Within r2SCAN+SOC, HgPbCs$_{2}$O$_{4}$ (C2) is found to have a valence spin splitting of 39 meV, a conduction spin splitting of 0.00 meV and a conduction spin splitting coefficient α of 0.09 eV Å.
Within HSE06, ScUF6 (Fm-3m) is found to have a sizes of the largest moments within atomic spheres (U) of 2.50 μB.
Within r2SCAN+rVV10, MnLiRbTe$_{2}$ (I-4m2) is found to have a field gradient's asymmetry (Mn) of 0.00, a quadrupole coupling size (Mn) of 7.76 MHz, a highest NQR line (Mn) of 2.33 MHz, a field gradient Vzz (Te) of 10.1 ×10²¹ V/m² and a field gradient's asymmetry (Te) of 0.84.
NpTlRb$_{2}$Br$_{6}$ (P2$_{1}$/c) was studied in r2SCAN+U, where its electrons per atom (filled shells, Np 5f) equals 4.2, its band centre from the valence band top (filled shells, Np 5f) equals -0.37 eV, its electrons per atom (filled shells, Br 4p) equals 5.5 and its band centre from the valence band top (filled shells, Br 4p) equals -2.38 eV.
Within r2SCAN, Sn$_{2}$Sr$_{6}$Ge (P-62m) is found to have a colour CIELAB (L*) of 77, a colour CIELAB (a*) of -5, a colour CIELAB (b*) of 12 and a colour CIELAB (C*) of 13.
Within r2SCAN, ZnPt$_{14}$Mo (P4/mmm) is found to have an interband ε2 (3 eV) of 12 and an interband ε2 (5 eV) of 5.5.
Within r2SCAN, Al$_{7}$Pd$_{4}$Mg$_{3}$ (C2/m) is found to have a unscreened plasma energy of free electrons of 4.92 eV, a least unscreened plasma energy over polarisations of 3.87 eV, a lowest plasmon of 15.67 eV, a plasmonic quality −ε1/ε2 at 633 nm of 0.64, a sunlight absorbed by an opaque piece of 28 % and a daylight through a 10 nm film of 20 %.
Within r2SCAN+SOC, NiCo$_{5}$Hf$_{6}$ (Immm) is found to have an orbital moments (spins along a, Ni) of 0.038 μB and an orbital moments (spins along c, Ni) of 0.042 μB.
Ga$_{3}$RhBa$_{2}$ (P6$_{3}$/mmc) was studied in r2SCAN, where its reflectance (450 nm) equals 44 %, its reflectance (550 nm) equals 42 %, its reflectance (633 nm) equals 48 % and its reflectance (650 nm) equals 48 %.
Within r2SCAN, RhRuZr$_{2}$ (P4/mmm) is found to have a shear modulus of 48.5 GPa, a Young's modulus of 134 GPa, a Poisson ratio of 0.38, a density of 9.18 g/cm³, a hydrostatic bulk modulus of 182 GPa and a universal anisotropy index of 0.46.
NiCeRbSe$_{3}$ (Cmcm) was studied in r2SCAN+rVV10, where its magnetic moment equals 0.00 μB per atom.
Within r2SCAN, LuGaO3 (P63cm) is found to have an elastic constant (C11) of 259 GPa, an elastic constant (C12) of 121 GPa, an elastic constant (C13) of 146 GPa, an elastic constant (C33) of 341 GPa and an elastic constant (C44) of 115 GPa.
Within r2SCAN, IrNb$_{2}$Hf (F-43m) is found to have a wavelength (dip in reflectance) of 620 nm and a reflectance (dip in reflectance) of 59 %.
CsAlSe$_{2}$O$_{8}$ (P-3) was studied in r2SCAN, where its hole mass (in the ab plane) equals 5.8 m_e and its hole mass (along c) equals 3.5 m_e.
Within r2SCAN, Ga$_{2}$Pt$_{2}$La (I4/mmm) is found to have an absorption of a small sphere in water (400 to 700 nm) of 21 μm²/μm³ and an absorption of a small sphere in water (700 to 1350 nm) of 5.6 μm²/μm³.
WNpTlO$_{6}$ (Cm) was studied in r2SCAN+U, where its electrons per atom (filled shells, Np 5f) equals 3.6, its band centre from the valence band top (filled shells, Np 5f) equals -1.74 eV, its electrons per atom (filled shells, W 5d) equals 2.9, its band centre from the valence band top (filled shells, W 5d) equals -5.22 eV, its electrons per atom (filled shells, O 2p) equals 4.7 and its band centre from the valence band top (filled shells, O 2p) equals -3.31 eV.